Simulation summary

Sc4SiPSe2 in P2/m, no. 10 was studied in DFT-r2SCAN, where its Si-site Vzz equals 0.32 ×10²¹ V/m², its electric field gradient asymmetry η at the silicon nucleus equals 0.58, its P-site Vzz equals 0.11 ×10²¹ V/m² and its electric field gradient asymmetry η at the phosphorus nucleus equals 0.08.
Na5Nb2F13 in C2/m, no. 12 was studied in DFT-r2SCAN, where its Bader partial charge averaged over Na sites equals 0.91 e, its Bader partial charge averaged over Nb sites equals 2.72 e and its Bader partial charge averaged over F sites equals -0.77 e.
HfPt8 in I4/mmm, no. 139 was studied in DFT-r2SCAN, where its second-order elastic constant C11 equals 383 GPa, its second-order elastic constant C12 equals 174 GPa, its second-order elastic constant C13 equals 219 GPa, its second-order elastic constant C33 equals 340 GPa, its second-order elastic constant C44 equals 110 GPa and its second-order elastic constant C66 equals 65.0 GPa.
Within r2SCAN+rVV10, C14H18N2O4S in P-1, no. 2 is found to have an electron effective mass mn* (density of states) of 4.0 m₀, a conduction-band effective DOS at room temperature of 2e+20 cm^-3, an energy separation between the two lowest conduction bands of 0.01 eV, a mh* of 14 m₀, a valence-band density-of-states effective mass of 6.7 m₀ and a hole effective density of states (Nv) at room temperature of 4.4e+20 cm^-3.
Within DFT-r2SCAN, NiZrS2 in Pnma, no. 62 is found to have a C_abs/V of a small sphere in water (400–700 nm) of 14 μm²/μm³ and a C_abs/V of a small sphere in water (700–1350 nm) of 5.0 μm²/μm³.
Within DFT-r2SCAN, ScCo6Zn6 in Immm, no. 71 is found to have an avg. Bader vol. (Sc) of 11.2 Å^3, an avg. Bader vol. (Co) of 12.9 Å^3 and an avg. Bader vol. (Zn) of 13.7 Å^3.
Sb4AsTe7 in P-3m1, no. 164 was studied in r2SCAN+rVV10, where its real dielectric function ε1(633 nm) equals -19 and its imaginary part of the dielectric constant at a wavelength of 633 nm equals 49.
LaZr4Zn5 in P4/mmm, no. 123 was studied in DFT-r2SCAN, where its site-projected magnetic moment of La equals 0.08 μB.
EuCm(PO4)2 in I-4m2, no. 119 was studied in DFT-r2SCAN, where its site-projected magnetic moment of curium equals 6.45 μB.
Mn3Cr9S16 in R3m, no. 160 was studied in DFT-r2SCAN, where its volume per atom equals 18.4 Å3/atom.
Within r2SCAN+U, In2UMoO8 in Cmmm, no. 65 is found to have a volume per atom of 13.0 Å3/atom.
AgCdCl3 in C2/m, no. 12 was studied in r2SCAN+rVV10 shifted to the HSE06 gap, where its principal index of refraction at λ = 589 nm with vibration direction 36° from c equals 1.91, its b-axis refractive index at 589 nm equals 1.94 and its refractive index at 589 nm in a direction 42° from the a axis equals 1.97.